formula  space group  system  method  CBM depth below vacuum [eV]
Nb1 O8 Sr6  Fm-3m  (110)-oriented surface, outermost layer half a plane of Sr, subsurface 2 O, from the bulk band edges  DFT (r2SCAN)  2.05
ZnIn2SnSb4  I-42m  (001) surface, ending in half a plane of Sb over 2 In, from the bulk band edges  hybrid DFT (HSE06)  4.31